r2SCAN+rVV10 run on Nb2NiS6 (space group C2/m, #12) finished: monolayer thickness excluding van der Waals radii = 3.54 angstrom, center-to-center distance between adjacent layers in the bulk = 5.88 angstrom, nearest atom-pair distance across the interlayer gap = 3.36 angstrom
r2SCAN+U run on Cs2Cr(SO4)2·6H2O (space group P21/c), (10-2) surface, ending in H over O, half a plane of H, half a plane of H, H and O finished: energy separation of unfilled surface states below the conduction-band bottom = 0.28 eV, direction-averaged surface stress (tensile positive) = 0.4 N/m
r2SCAN run on RbSc3F10 (space group Pmma), (001) surface, ending in half a plane of Sc over Rb finished: calculated forbidden gap width at the crystal surface = 6.39 eV
r2SCAN+rVV10 with HSE06 band edges run on CuGaTeSe (space group Cc, #9), vacancy on the Ga sublattice (remark: further charges may be stable) finished: (-/0) thermodynamic transition level above the valence band edge = 0.04 eV, (-/0) thermodynamic transition level below the conduction band edge = 1.32 eV, (2-/-) thermodynamic transition level above the valence band edge = 0.28 eV, (2-/-) thermodynamic transition level below the conduction band edge = 1.08 eV, (3-/2-) thermodynamic transition level above the valence band edge = 0.58 eV, (3-/2-) thermodynamic transition level below the conduction band edge = 0.78 eV
r2SCAN with HSE06 band edges run on InAlP2 (space group P-4m2), interstitial H finished: (-/+) thermodynamic transition level above the valence band edge = 1.26 eV, (-/+) thermodynamic transition level below the conduction band edge = 1.01 eV
r2SCAN run on Na3BS3(11-1) (space group C2/c, #15), terminated by S over Na, from the bulk band edges finished: electron affinity (EA) = 2.08 eV
r2SCAN run on K3Zn2F7(101) (space group I4/mmm, #139), terminated by a half-occupied layer of K over F, K and F finished: energy separation of unfilled surface states below the conduction-band bottom = 0.22 eV, direction-averaged surface stress (tensile positive) = 0.7 N/m
HSE06 run on AlAs0.923N0.077 (space group F-43m, #216), random mixed crystal finished: calculated band gap with SOC = 1.81 eV, calculated Eg bowing factor = 5.51 eV, optical bowing coefficient including spin–orbit interaction = 5.45 eV
HSE06 run on Sr2CaP2 (space group Ibam, #72), vacancy on the Ca sublattice (remark: further charges may be stable) finished: (2+/4+) thermodynamic transition level above the valence band edge = 0.11 eV, (2+/4+) thermodynamic transition level below the conduction band edge = 1.85 eV, (0/2+) thermodynamic transition level above the valence band edge = 0.44 eV, (0/2+) thermodynamic transition level below the conduction band edge = 1.53 eV, (2-/0) thermodynamic transition level above the valence band edge = 0.65 eV, (2-/0) thermodynamic transition level below the conduction band edge = 1.31 eV
r2SCAN run on BaAl4O7(100) (space group Pmn2_1, #31), terminated by a half-occupied layer of BaO over Al finished: O surface-atom displacement along the outward normal, referenced to the slab center = 0.14 angstrom, Ba surface-atom displacement along the outward normal, referenced to the slab center = -0.08 angstrom
r2SCAN+rVV10 with HSE06 band edges run on SrAu2S2 (space group I4_1/amd, #141), interstitial Au finished: zero-phonon line (ZPL) for hole capture at q = 0 = 1.66 eV, E_rel (h⁺ capture at q = 0) = 0.14 eV, emission maximum assuming radiative hole capture by a center of charge 0 = 1.52 eV, free-to-bound emission linewidth at 300 K (hole capture in charge state 0) = 0.20 eV
HSE06 run on α-Al2O3 (space group R-3c, #167), substitutional N impurity at the O site next to a substitutional N impurity at the O site (remark: N_O–N_O(+4) may not be converged; the host may rearrange around N_O–N_O(+4); N_O(+4) may not be converged) finished: complex binding energy for p-type limit, EF = Ev (positive if bound) = -0.04 eV
r2SCAN with HSE06 band edges run on nowackiite (Cu6Zn3As4S12), vacancy on the S sublattice, 9b lattice site, (x, y, z) = (0.19, 0.13, 0.75), growth limit where this defect forms most easily (remark: further charges may be stable) finished: formation energy ΔEf with the Fermi level at the center of the bandgap = 1.91 eV
r2SCAN+rVV10 with HSE06 band edges run on anti-CdCl2-type Cs2O, substitutional F impurity at the O site finished: (0/+) thermodynamic transition level above the valence band edge = 2.21 eV, (0/+) thermodynamic transition level below the conduction band edge = 0.05 eV
r2SCAN run on orthorhombic CaTiO3 (space group Pnma), (001) surface, ending in 2 O over O finished: O surface-atom displacement along the outward normal, referenced to the slab center = -0.21 angstrom
r2SCAN+rVV10 with HSE06 band edges run on SrCa2Te3 (space group Immm), N on Te's site, site 4j at 0.5 0 0.17 finished: number of unpaired electrons in the +2 charge state = 1, number of unpaired electrons in the +1 charge state = 0.00, number of unpaired electrons in the 0 charge state = 1, number of unpaired electrons in the -1 charge state = 0.00
HSE06 run on zircon-type HfSiO4, vacancy on the Hf sublattice finished: metastable (-/0) thermodynamic transition level above the valence band edge = 1.98 eV, metastable (-/0) thermodynamic transition level below the conduction band edge = 5.27 eV, metastable (2-/-) thermodynamic transition level above the valence band edge = 1.55 eV, metastable (2-/-) thermodynamic transition level below the conduction band edge = 5.69 eV, metastable (3-/2-) thermodynamic transition level above the valence band edge = 2.33 eV, metastable (3-/2-) thermodynamic transition level below the conduction band edge = 4.91 eV
r2SCAN run on ordered MgSn0.5Si0.5N2 (space group I-42m, #121), neutral vacancy on the Mg sublattice, Mg-rich growth conditions finished: ΔEf = 6.56 eV
r2SCAN with HSE06 band edges run on NaCuTiS3 (space group Pnma, #62), antisite Ti on the Cu sublattice (remark: further charges may be stable) finished: number of unpaired electrons in the +1 charge state = 2
r2SCAN run on Mg3Pd4Ga(001) (space group I4/mmm, #139), terminated by a half-occupied layer of Mg over 2 Pd finished: specific surface energy = 1.48 J/m2
r2SCAN+rVV10 run on ordered Mg0.25Hg0.75Te(110) (space group P-43m, #215), terminated by Hg2Te2 over MgHgTe2, from the bulk band edges finished: electron affinity (EA) = 4.99 eV
r2SCAN run on LaPt2In7(101) (space group I4/mmm, #139), terminated by a half-occupied layer of In over In and In finished: direction-averaged surface stress (tensile positive) = 0.8 N/m
r2SCAN run on Zr3CN2(10-11) (space group P-3m1, #164), terminated by a half-occupied layer of Zr over N, Zr and C finished: specific surface energy = 2.22 J/m2
r2SCAN on a learned potential's paths run on Zn2Ti3O8 (space group P4_332, #212), Zn diffusion via vacancies, ion charge: 2, path: the easiest finished: diffusion barrier = 0.54 eV